r2SCAN+D3(BJ) predicts that a neutral S-site vacancy (site 4 of 5) in TiMo3S5Se3 in #8 (calculated in a cell of 24 atoms) has an average outward movement of the atoms coordinating the defect site of -0.013 angstrom and a largest host-atom relaxation distance of 0.050 angstrom.

DFT (PBEsol) gives a (001)-oriented surface of Mn2Fe in #15 (3.9 Å thick film) a surface formation energy of 3.0 J m⁻².

SCAN+rVV10 gives a neutral In-site vacancy (site 1 of 3) in YSc3In3N7 in #8 (42-atom cell, chemical potentials of the pure elements) (remark: doubtful: it includes the strain energy of another functional's geometry) a ΔEf of 5.4 eV.

r2SCAN meta-GGA gives a (001)-oriented surface of Sc3PdGe3 in #12 (12.3 Å thick film) a workfunction of 3.6 eV.

HISS gives neutral antisite Se on the S sublattice (site 2 of 2) in a sheet of In8TeS2Se5 (calculated in a cell of 32 atoms) (remark: doubtful) an ionisation energy of 6.6 eV.

HSE06 hybrid DFT gives Ga3P2As in #9 a unit-cell parameter a of 6.779 angstrom, a cell parameter along the b axis of 11.74 angstrom, a c of 6.777 angstrom, a ρ of 4.518 g/cm3, a mean NN distance of 2.379 angstrom and a conventional unit-cell parameter β of 109.4 degrees.

r2SCAN-L predicts that a neutral Te vacancy (site 4 of 8) in Ge2BiSb3Te8 in Cm (42-atom cell) has a computed energy of the lowest unoccupied state relative to the highest occupied state of 0.000 eV.

r2SCAN meta-GGA predicts that a (100)-oriented surface of CoAg3Cu2 in #12 (12.3 Å thick film) has a surface formation energy of 1.3 J m⁻².

TM gives a neutral Y-on-Mg antisite in MgLa2YO in P4/mmm (40-atom cell) an average DOS within approximately ±0.4 eV of the Fermi level of 0.862 states/eV per atom.

HSE06 hybrid DFT gives Ge incorporated on the Sb sublattice (5-fold site) in Sr2Ir4SnSb3 in #21 (1-in-9 replacement) (remark: doubtful: it includes the strain energy of another functional's geometry) a substitution energy E_sub of 0.0 eV.

PBEsol+DMFT gives RePtFe2 in #12 (remark: not the ground state) a largest long-lived d-shell local moment in the paramagnetic state of 0.603 μB, a maximum instantaneous local moment of a d shell of 1.921 μB and a quasiparticle mass renormalisation of 1.590.

HSE06 hybrid DFT gives a neutral Li-site vacancy in NaLiMnS2 in #1 (calculated in a cell of 30 atoms) (remark: doubtful: the moment doesn't fit the electron count, so bands are partly filled on this k-mesh) a computed maximum gap around the Fermi energy of 3.186 eV, a computed energy of the lowest unoccupied state relative to the highest occupied state of 0.000 eV, a total spin moment per cell of 0.500 μB and a largest atomic spin magnetic moment of 4.169 μB.

r2SCAN meta-GGA gives CaY2O4 in #227 a B0 of 121 GPa.

MS-B86bl gives Hf3ZrP4 in #156 an average DOS within approximately ±0.4 eV of the Fermi level of 0.266 states/eV per atom.

SevenNet-0 (machine-learned potential) gives a (100)-oriented surface of LuAu3 in #59 (4.9 Å thick film) a surface formation energy of 0.7 J m⁻².

r2SCAN meta-GGA gives Ga incorporated on the Mg sublattice in MgO (magnesia) in #225 (3.7% Ga substitution) (remark: doubtful) a total spin moment per cell of 1 μB and a largest atomic spin magnetic moment of 0.409 μB.

PET-OMat-S (machine-learned potential) gives HgMg4SeTe4 in #8 an atomic volume of 33 Å³/atom.

HSE06 hybrid DFT gives the (110) surface of Zr3ZnIn2 in P4/mmm (4.4 Å film) (remark: doubtful: it includes the strain energy of another functional's geometry) a surface formation energy of 1.5 J m⁻².

Measurements on SnSe (orthorhombic, Pnma) find a smallest direct gap of 1.2 eV (300 K). DFT-LDA predicts that SnSe in I4/m has a computed minimum direct band gap of 1.059 eV.

r2SCAN meta-GGA predicts that Zr substituting for Nb (4-fold site) in KNb3O8 in P21/m (1 in 12) has a total spin moment per cell of 1 μB and a largest atomic spin magnetic moment of 0.185 μB.

HSE06 hybrid DFT gives Y2Sc4Al3InN10 in C2/m (remark: doubtful: it includes the strain energy of another functional's geometry) a mixing energy relative to YSc2In2N5 and YSc2Al2N5 in the C2/m structure of 9.292 meV per atom.

DFT (PBEsol) predicts that a (11-20)-oriented surface of Ga4NP2Sb in #156 (7.6 Å thick film) has a surface formation energy of 0.2 J m⁻².

r2SCAN meta-GGA gives Sr3Ir4Sn4 in #121 an average DOS within approximately ±0.4 eV of the Fermi level of 0.462 states/eV per atom.

HSE06 hybrid DFT predicts that the (110) surface of Ru2AuAl3 in P4/mmm (10.9 Å film) has an average DOS within approximately ±0.2 eV of the Fermi level of 0.198 states/eV per atom.

HSE06 hybrid DFT predicts that a (101)-oriented surface of Rh2PdSi2 in #127 (10.3 Å thick film) has a computed bandgap energy of 0.0 eV.

r2SCAN+SOC predicts that Au incorporated on the Ir sublattice in TiIrSi in #62 (1-in-8 replacement) has a substitution energy E_sub of 1.6 eV.

r2SCAN meta-GGA gives Ba incorporated on the Rb sublattice in Rb2Ag2ZrSe2Te2 in #5 (1-in-8 replacement) (remark: doubtful: the moment doesn't fit the electron count, so bands are partly filled on this k-mesh) a computed maximum gap around the Fermi energy of 1.712 eV and a computed energy of the lowest unoccupied state relative to the highest occupied state of 0.000 eV.

SevenNet-l3i5 (machine-learned potential) gives the neutral H interstitial in Sc6InN7 in #148 (28-atom cell, chemical potentials of the pure elements) a ΔEf of 1.2 eV.

EAM (force field) predicts that Ti2PtNiAl2 in #187 has an elastic tensor component C44 of 10.97 GPa, a ν (Hill average) of 0.401, a polycrystalline longitudinal sound velocity of 4.276 km/s, a polycrystalline transverse sound velocity of 1.739 km/s and a Debye characteristic temperature from elastic data of 233.4 K.

PET-MAD-S 1.6 (machine-learned potential) predicts that MgPd2As in Pnma has a formation energy per atom of -0.6 eV atom⁻¹.

r2SCAN+rVV10 predicts that Mn substituting for S (site 1 of 3) in TiS3 in P21/m (1 in 24) has a unit-cell parameter a of 4.995 angstrom, a cell parameter along the b axis of 3.402 angstrom, a c of 8.914 angstrom, a ⟨dNN⟩ at the dopant site of 2.304 angstrom and a ΔV/V (per-atom volumes) of 1.196 %.

GAM gives Co substituting for Si in Si in Ia-3 (1 in 64) (remark: doubtful) a substitution energy E_sub of 1.4 eV.